Simulation summary

PBE0-D3(BJ) run on gaseous BiCl2(OtBu) finished: total dipole moment = 2.71 D, highest occupied molecular orbital (HOMO) energy = -8.08 eV, calculated energy difference between the LUMO and the HOMO = 6.28 eV, zero-point vibrational energy (ZPVE) = 334.8 kJ mol⁻¹, standard-state entropy at 298 K = 459 J/(mol K), ω of the strongest IR band (harmonic) = 961 1/cm
RPBE + defect scattering theory run on NiSi (Pnma), Ag on Ni's site (remark: not checked against measurements) finished: Δρ0,avg/c in the dilute limit = 1.71 μΩ cm per at.%
r2SCAN-D4//ωB97X-D3(BJ) run on electron ionization of gaseous NbF₄(NCO) with neutral loss of NbF₄ to leave NCO⁺ and 2 free electrons (remark: not checked against measurements) finished: 0 K thermochemical threshold energy = 15.71 eV
r2SCAN+rVV10 run on bare Mo(110) slab, bis(cyclopentadienyl)dihydridomolybdenum adsorbed on a full inhibitor layer of (dimethylamino)trimethylsilane (bound by SiMe3(NMe2) → SiC5H14N* + ½ H2; 2.0 per nm²), less one molecule per cell,, supercell area of 1.54 nm² finished: minimum H(molecule)–Mo(surface) distance = 1.96 Å, nearest molecule-to-surface Mo-Mo distance = 2.64 Å, precursor Mo height above the top non-hydrogen atom of the undisturbed layer = -2.6 Å, net Bader charge on the adsorbed molecule = -1.10 e
r2SCAN-D4//ωB97X-D3(BJ) run on gas-phase dissociation ZnCl(NMe2) → ZnCl + NMe2 (remark: not checked against measurements) finished: bond dissociation energy at 0 K = 2.61 eV
CCSD(T)//ωB97X-D3(BJ) run on gas-phase dissociative ionization e⁻ + Al(OMe)2 → Al(OMe)⁺ + OCH3 + 2 e⁻ (remark: not checked against measurements) finished: 0 K thermochemical threshold energy = 11.48 eV
r2SCAN+rVV10 run on adsorbed copper cluster of 3 atoms on clean α-Al₂O₃(0001), most stable horizontal arrangement (remark: the flat form isn't level) finished: shortest Cu-Cu internuclear distance in the cluster = 2.28 Å, distance to the nearest surface O atom = 2.02 Å, net atomic charge summed over the cluster, Bader method = -0.02 e, cluster-projected net spin moment, Hirshfeld scheme = 0.6 μB, adhesion energy relative to the free cluster frozen in its supported geometry (positive = bound) = 3.38 eV
ωB97M-V//ωB97X-D3(BJ) run on electron-induced heterolytic cleavage IrHCl₂ → IrHCl⁺ + Cl⁻ in the gas phase (remark: not checked against measurements) finished: 0 K thermochemical threshold energy = 9.18 eV
r2SCAN+rVV10 run on two layers of pseudomorphic Au on Ru(0001) (remark: the added element's arrangement is assumed) finished: mean d-band energy of surface-layer Au relative to the Fermi energy = -3.93 eV
transition-state theory on optB88-vdW//r2SCAN+rVV10 run on bare Pt(111) slab, MoO2Cl2 adsorbed, supercell area 1.07 nm², p_gas = 10 Pa (remark: not checked against measurements; its electronic state is in doubt; the adsorbed molecule has a nearly broken bond) finished: log₁₀ of the equilibrium fractional surface coverage of the undissociated molecule at 250 °C, reactions excluded = -2.8
r²SCAN run on In-Ga-Zn oxide (amorphous, 3:2:1 metal atomic ratio), 14 non-hydroxyl O atoms (those within 4 Å of the defect) at interstitial H (charge +1; as a hydroxyl; nearest metals Zn at 2.4 Å, Ga at 2.5 Å, In at 2.6 Å, In at 2.9 Å and Ga at 3.0 Å) (remark: not checked against measurements; a learned potential made the glass; without the cell's charged background, about 0.2 eV higher per unit of positive charge) finished: average initial-state O 1s core-level binding energy shift relative to the same atoms in the defect-free structure = 0.16 eV
optB86b-vdW run on a 5-layer stack of WSe2 in AbA BcB AbA BcB AbA stacking, sites lettered from the bottom, anions in capitals (remark: not checked against measurements) finished: van der Waals gap between the facing atomic planes of layers 1 and 2 from the bottom = 3.197 Å, van der Waals gap between the facing atomic planes of layers 2 and 3 from the bottom = 3.198 Å, van der Waals gap between the facing atomic planes of layers 3 and 4 from the bottom = 3.198 Å, van der Waals gap between the facing atomic planes of layers 4 and 5 from the bottom = 3.197 Å